Simulation summary

Calculations on the H–Pt complex ($\mathrm{H_{i}}$–$\mathrm{Pt_{Si}}$) in silicon-I (charge 0, spin 1/2, about Cs symmetry, nucleus: Si with 3 Si at 2.35 to 2.37 Å and 1 Pt at 2.38 Å, 2.38 Å from the atom with the most spin) with HSE (remark: the isotropic part lacks core polarization) yield a ²⁹Si isotropic hf coupling (A$_{xx}$ + A$_{yy}$ + A$_{zz}$)/3 of 18.9 MHz and an axial spin-dipolar term b of the ²⁹Si A-tensor (A∥ = a$_{iso}$ + 2b) of -0.41 MHz.